orthorhombic Al₄NiRhRu₂ in Pmm2, -2% [100] uniaxial strain by r²SCAN => atomic volume 12.8 Å³ per atom